Simulation summary

Within RPBE on rescaled r2SCAN geometries, a suspended 1.24 nm diameter [0001]-oriented nanowire of Os in P63/mmc, #194 (37-atom repeat unit) (remark: functionals differ widely on its moments) is found to have a largest local magnetic moment on any atom of 0.45 Bohr magnetons, a lowest site magnetic moment (largest moment taken as positive) of -0.34 Bohr magnetons and a sum of local magnetic moments per 37-atom cell of 1.41 Bohr magnetons.
Within RPBE on rescaled r2SCAN geometries, a suspended 0.82 nm diameter [110]-oriented nanowire of Ir in Fm-3m, #225 (10-atom repeat unit) (remark: functionals differ widely on its moments) is found to have a largest local magnetic moment on any atom of 0.17 Bohr magnetons, a lowest site magnetic moment (largest moment taken as positive) of 0.03 Bohr magnetons and a sum of local magnetic moments per 10-atom cell of 0.92 Bohr magnetons.
Within r2SCAN, mode I cleavage on (311) in CoSi2 in Fm-3m, #225 (C1 fluorite lattice, split at a 0.40 Å interlayer gap into cobalt-terminated and silicon-terminated halves) (remark: may be of another magnetic state; r2SCAN probably overstates the clean faces' magnetism) is found to have a largest site magnetic moment with the two halves pulled rigidly apart by 1.9 Å of 0.57 Bohr magnetons, a largest site magnetic moment with the two halves pulled rigidly apart by 2.6 Å of 0.81 Bohr magnetons, a largest site magnetic moment with the two halves pulled rigidly apart by 3.6 Å of 0.89 Bohr magnetons and a maximum local magnetic moment at large rigid separation of 0.90 Bohr magnetons.
Within RPBE on rescaled r2SCAN geometries, a suspended 0.44 nm diameter [100]-oriented nanowire of AsNb in I41md, #109 (3-atom NbAs2 repeat unit) is found to have a largest local magnetic moment on any atom of 0.89 Bohr magnetons, a lowest site magnetic moment (largest moment taken as positive) of -0.08 Bohr magnetons and a sum of local magnetic moments per 3-atom cell of 0.73 Bohr magnetons.
A freestanding 3.14 nm thick membrane with (100) surface orientation, made of AlIr in Pm-3m, #221 (21 atomic planes, top and bottom surfaces terminated by aluminum) was studied in RPBE on rescaled r2SCAN geometries, where its largest local magnetic moment on any atom equals 0.16 Bohr magnetons, its lowest site magnetic moment (largest moment taken as positive) equals 0.00 Bohr magnetons and its sum of local magnetic moments per 21-atom cell equals 0.66 Bohr magnetons.
A suspended 1.07 nm diameter [0001]-oriented nanowire of NTa in P-6m2, #187 (24-atom Ta12N12 repeat unit) was studied in RPBE on rescaled r2SCAN geometries (remark: functionals differ widely on its moments; another spin state competes), where its largest local magnetic moment on any atom equals 0.08 Bohr magnetons, its lowest site magnetic moment (largest moment taken as positive) equals -0.08 Bohr magnetons and its sum of local magnetic moments per 24-atom cell equals 0.00 Bohr magnetons.
Within PBEsol on rescaled r2SCAN geometries, a suspended 1.32 nm diameter [100]-oriented nanowire of Ta in Im-3m, #229 (25-atom repeat unit) (remark: functionals differ widely on its moments) is found to have a largest local magnetic moment on any atom of 0.00 Bohr magnetons.
A freestanding 2.95 nm thick membrane with (110) surface orientation, made of AlRu in Pm-3m, #221 (14 monolayers) was studied in PBEsol on rescaled r2SCAN geometries (remark: functionals differ widely on its moments), where its largest local magnetic moment on any atom equals 0.00 Bohr magnetons.
Within RPBE on rescaled r2SCAN geometries, a freestanding 1.11 nm thick membrane with (0001) surface orientation, made of MoP in P-6m2, #187 (7 atomic layers, Mo-terminated on both sides, ordered F adlayer of 5.5 atoms/nm² on the top surface) (remark: functionals differ widely on its moments) is found to have a largest local magnetic moment on any atom of 0.00 Bohr magnetons.
Within RPBE on rescaled r2SCAN geometries, a suspended 0.82 nm diameter [001]-oriented nanowire of SiTi in Pnma, #62 (18-atom Ti9Si9 repeat unit) is found to have a largest local magnetic moment on any atom of 0.60 Bohr magnetons, a lowest site magnetic moment (largest moment taken as positive) of -0.13 Bohr magnetons and a sum of local magnetic moments per 18-atom cell of 0.39 Bohr magnetons.
(0001) cleavage through a layer of interstitial H in CSi in P63mc, #186 (4H crystal, H sheet density 12.2 × 10¹⁴ cm⁻² (1 per primitive planar cell), no net cell charge, split between atomic layers 1.89 Å apart, exposing Si on one face and C on the other) was studied in r2SCAN (remark: the guests by themselves already part the crystal), where its largest site magnetic moment with the two halves pulled rigidly apart by 0.25 Å equals 0.26 Bohr magnetons, its largest site magnetic moment with the two halves pulled rigidly apart by 0.45 Å equals 0.27 Bohr magnetons, its largest site magnetic moment with the two halves pulled rigidly apart by 0.65 Å equals 0.27 Bohr magnetons, its largest site magnetic moment with the two halves pulled rigidly apart by 0.9 Å equals 0.27 Bohr magnetons, its largest site magnetic moment with the two halves pulled rigidly apart by 1.4 Å equals 0.27 Bohr magnetons and its largest site magnetic moment with the two halves pulled rigidly apart by 2.2 Å equals 0.27 Bohr magnetons.
A free-standing 0.46 nm diameter [110] nanowire of Pt in Fm-3m (3 atoms per repeat) was studied in PBEsol (remark: functionals differ widely on its moments; its moments gain little, and may vanish with more k-points), where its largest local magnetic moment on any atom equals 0.29 Bohr magnetons, its lowest site magnetic moment (largest moment taken as positive) equals 0.16 Bohr magnetons and its sum of local magnetic moments per 3-atom cell equals 0.74 Bohr magnetons.
Within r2SCAN, a freestanding 0.5 nm thick membrane with (100) surface orientation, made of NbP in I41md, #109 (3 monolayers) (remark: magnetic here, unlike the bulk, perhaps spuriously; functionals differ widely on its moments) is found to have a largest local magnetic moment on any atom of 0.59 Bohr magnetons, a lowest site magnetic moment (largest moment taken as positive) of -0.14 Bohr magnetons and a sum of local magnetic moments per 12-atom cell of 0.92 Bohr magnetons.
A freestanding 0.59 nm thick membrane with (001) surface orientation, made of AsTa in I41md, #109 (thickness: 4 atomic layers, surfaces: nonequivalent, top termination: Ta) was studied in PBEsol on rescaled r2SCAN geometries, where its largest local magnetic moment on any atom equals 0.22 Bohr magnetons, its lowest site magnetic moment (largest moment taken as positive) equals -0.01 Bohr magnetons and its sum of local magnetic moments per 4-atom cell equals 0.21 Bohr magnetons.
A suspended 0.93 nm diameter [10-10]-oriented nanowire of Co in P63/mmc, #194 (28-atom repeat unit) was studied in RPBE on rescaled PBEsol geometries, where its largest local magnetic moment on any atom equals 1.90 Bohr magnetons, its lowest site magnetic moment (largest moment taken as positive) equals 1.67 Bohr magnetons and its sum of local magnetic moments per 28-atom cell equals 49.32 Bohr magnetons.
A suspended 1.04 nm diameter [110]-oriented nanowire of W in Im-3m, #229 (24-atom repeat unit) was studied in RPBE on rescaled r2SCAN geometries, where its largest local magnetic moment on any atom equals 0.09 Bohr magnetons, its lowest site magnetic moment (largest moment taken as positive) equals -0.01 Bohr magnetons and its sum of local magnetic moments per 24-atom cell equals 0.26 Bohr magnetons.
A suspended 0.48 nm diameter [100]-oriented nanowire of AlRh in Pm-3m, #221 (4-atom Al2Rh2 repeat unit) was studied in RPBE on rescaled r2SCAN geometries, where its largest local magnetic moment on any atom equals 0.34 Bohr magnetons, its lowest site magnetic moment (largest moment taken as positive) equals 0.00 Bohr magnetons and its sum of local magnetic moments per 4-atom cell equals 0.68 Bohr magnetons.
Within PBEsol on rescaled r2SCAN geometries, a freestanding 1.1 nm thick membrane with (100) surface orientation, made of Mo in Im-3m, #229 (slab of 7 atomic layers, ordered N adlayer (10.1 atoms/nm²) on the top surface) is found to have a largest local magnetic moment on any atom of 0.23 Bohr magnetons, a lowest site magnetic moment (largest moment taken as positive) of -0.01 Bohr magnetons and a sum of local magnetic moments per 8-atom cell of 0.25 Bohr magnetons.
A suspended 0.44 nm diameter [111]-oriented nanowire of NZr in Fm-3m, #225 (10-atom Zr5N5 repeat unit) was studied in PBEsol on rescaled r2SCAN geometries, where its largest local magnetic moment on any atom equals 0.16 Bohr magnetons, its lowest site magnetic moment (largest moment taken as positive) equals -0.02 Bohr magnetons and its sum of local magnetic moments per 10-atom cell equals 0.50 Bohr magnetons.
A freestanding 0.44 nm thick membrane with (100) surface orientation, made of CoSi in P213, #198 (8 atomic layers thick, both Co/Si surface layers 1.32 Å above the subsurface Co/Si layer as cut) was studied in PBEsol on rescaled r2SCAN geometries (remark: functionals differ widely on its moments), where its largest local magnetic moment on any atom equals 0.51 Bohr magnetons, its lowest site magnetic moment (largest moment taken as positive) equals -0.01 Bohr magnetons and its sum of local magnetic moments per 8-atom cell equals 1.06 Bohr magnetons.
A freestanding 0.57 nm thick membrane with (001) surface orientation, made of PTa in I41md, #109 (thickness: 4 atomic layers, surfaces: nonequivalent, top termination: Ta) was studied in r2SCAN (remark: magnetic here, unlike the bulk, perhaps spuriously; functionals differ widely on its moments), where its largest local magnetic moment on any atom equals 0.81 Bohr magnetons, its lowest site magnetic moment (largest moment taken as positive) equals -0.03 Bohr magnetons and its sum of local magnetic moments per 4-atom cell equals 0.90 Bohr magnetons.
Within PBEsol, a suspended 0.96 nm diameter [100]-oriented nanowire of AlCo in Pm-3m, #221 (18-atom Al9Co9 repeat unit) is found to have a largest local magnetic moment on any atom of 1.29 Bohr magnetons, a lowest site magnetic moment (largest moment taken as positive) of -0.06 Bohr magnetons and a sum of local magnetic moments per 18-atom cell of 2.78 Bohr magnetons.
A free-standing 2.2 nm thick (111) film of Rh in Fm-3m (10 atomic layers) was studied in RPBE on rescaled r2SCAN geometries (remark: functionals differ widely on its moments), where its largest local magnetic moment on any atom equals 0.00 Bohr magnetons.
Within RPBE on rescaled r2SCAN geometries, a suspended 0.64 nm diameter [100]-oriented nanowire of NiSi in Pnma, #62 (14-atom Ni7Si7 repeat unit) (remark: partly reconstructed from the ideal cut; functionals differ widely on its moments) is found to have a largest local magnetic moment on any atom of 0.07 Bohr magnetons, a lowest site magnetic moment (largest moment taken as positive) of 0.00 Bohr magnetons and a sum of local magnetic moments per 14-atom cell of 0.30 Bohr magnetons.